ordered Ta₀.₅Nb₀.₅N (Pmm2) was studied in DFT-PBEsol, where its average DOS within approximately ±0.2 eV of the Fermi level equals 0.066 states/eV per atom, its polycrystalline shear modulus in the Voigt-Reuss-Hill approximation equals 243.2 GPa, its Hill-averaged Young's modulus equals 592.4 GPa, its ν (Hill average) equals 0.218, its longitudinal sound velocity vl (polycrystalline) equals 7.569 km s⁻¹ and its isotropic aggregate VS equals 4.545 km s⁻¹.